r2SCAN+rVV10 gives a ferroelectric o-phase (Pca21) Hf0.5Zr0.5O2 (001) layer between two grounded O-terminated IrO2 (100) contacts (8 cation planes thick, ordered alloy, rutile IrO2 strained to fit the film, abrupt single-domain model, polarization counted from cubic fluorite, with 1/2 N added for each outermost cation at its top interface, polarized away from the top interface) (remark: the same calculation in HSE06 missed its lab check; an electrode reconstructed) an electron barrier height for polarization directed away from the interface of 2.97 eV, an electron injection barrier at the electrode to which the polarization points of 1.60 eV, a φ_Bp at the interface where P points from the electrode into the film of 1.60 eV and an E_F − E_V at the interface that the polarisation points towards of 2.96 eV.
r2SCAN+rVV10 predicts that a short-circuited Mo(110)/wurtzite Al0.67Sc0.33N(0001)/Mo(110) capacitor (8 cation planes thick, ordered alloy with zigzag chains of the rarer cation, bcc Mo strained to fit the film, single domain, with Mg in place of all the outermost cations at its top interface, polarized away from the top interface) (remark: the same calculation in HSE06 missed its lab check) has an electron barrier height for polarization directed away from the interface of 1.67 eV, an electron injection barrier at the electrode to which the polarization points of 1.32 eV, a φ_Bp at the interface where P points from the electrode into the film of 1.52 eV and an E_F − E_V at the interface that the polarisation points towards of 1.88 eV.
LDA on r2SCAN+rVV10 geometries predicts that a short-circuited stack of SrO-terminated SrRuO3(001) bottom electrode, tetragonal P4mm BaTiO3 (001) film and Pd(001) top electrode (17 cation layers ending in TiO2, cubic perovskite SrRuO3 and fcc Pd coherently strained to the film, ideal abrupt interfaces, single-domain, P ↓) (remark: the same calculation in HSE06 missed its lab check; sensitive to spin; a band edge is near the Fermi level in r2SCAN+rVV10, so carriers may spill into the film) has an electron barrier height for polarization directed away from the interface of 0.34 eV, an electron injection barrier at the electrode to which the polarization points of -0.04 eV, a φ_Bp at the interface where P points from the electrode into the film of 1.42 eV and an E_F − E_V at the interface that the polarisation points towards of 1.81 eV.
r2SCAN+rVV10 gives a ferroelectric o-phase (Pca21) Hf0.5Zr0.5O2 (001) layer between two grounded Ti-terminated TiN (111) contacts (8 cation planes thick, ordered alloy, rock-salt TiN strained to fit the film, abrupt single-domain model, polarization counted from cubic fluorite, with V in place of all the outermost cations and 1/2 O added for each outermost cation at its top interface, polarized toward the top interface) (remark: the same calculation in HSE06 missed its lab check; sensitive to spin) an electron barrier height for polarization directed away from the interface of 1.05 eV, an electron injection barrier at the electrode to which the polarization points of 1.91 eV, a φ_Bp at the interface where P points from the electrode into the film of 3.58 eV and an E_F − E_V at the interface that the polarisation points towards of 2.72 eV.
RPBE on r2SCAN+rVV10 geometries gives a zero-bias MIM junction of FE ZrO2(001) (Pca2_1) with W(110) on both sides (8 cation planes thick, bcc W strained to fit the film, abrupt single-domain model, polarization counted from cubic fluorite, with 1 O removed for each outermost cation at its top interface, polarized away from the top interface) (remark: the same calculation in HSE06 missed its lab check) an electron barrier height for polarization directed away from the interface of 1.11 eV, an electron injection barrier at the electrode to which the polarization points of 1.70 eV, a φ_Bp at the interface where P points from the electrode into the film of 2.84 eV and an E_F − E_V at the interface that the polarisation points towards of 2.25 eV.
RPBE on r2SCAN+rVV10 geometries predicts that an MFM capacitor at 0 V (ferroelectric: tetragonal P4mm PbZr0.5Ti0.5O3 (001), both electrodes: Pd (001)) (16 cation planes thick, ending in (Zr,Ti)O2 below and PbO above, ordered alloy, fcc Pd strained to fit the film, single domain, polarized toward the top interface) (remark: the same calculation in HSE06 missed its lab check; sensitive to the k-mesh; sensitive to spin) has an electron barrier height for polarization directed away from the interface of 1.60 eV, an electron injection barrier at the electrode to which the polarization points of 1.83 eV, a φ_Bp at the interface where P points from the electrode into the film of 0.88 eV and an E_F − E_V at the interface that the polarisation points towards of 0.66 eV.
RPBE on r2SCAN+rVV10 geometries gives a zero-bias MIM junction of FE HfO2(001) (Pca2_1) with W(110) on both sides (10-cation-layer film, bcc-W strained to the film lattice, abrupt monodomain model, polarization referenced to the cubic fluorite phase) (remark: the same calculation in HSE06 missed its lab check) an electron barrier height for polarization directed away from the interface of 1.73 eV, an electron injection barrier at the electrode to which the polarization points of 2.18 eV, a φ_Bp at the interface where P points from the electrode into the film of 2.85 eV and an E_F − E_V at the interface that the polarisation points towards of 2.39 eV.
PBEsol with a finer k-mesh on r2SCAN+rVV10 geometries gives an MFM capacitor at 0 V (ferroelectric: tetragonal P4mm PbZr0.5Ti0.5O3 (001), both electrodes: Ir (001)) (16 cation planes thick, ending in (Zr,Ti)O2 below and PbO above, ordered alloy, fcc Ir strained to fit the film, abrupt single-domain model, polarized toward the top interface) (remark: the same calculation in HSE06 missed its lab check) an electron barrier height for polarization directed away from the interface of 0.97 eV, an electron injection barrier at the electrode to which the polarization points of 1.17 eV, a φ_Bp at the interface where P points from the electrode into the film of 1.42 eV and an E_F − E_V at the interface that the polarisation points towards of 1.21 eV.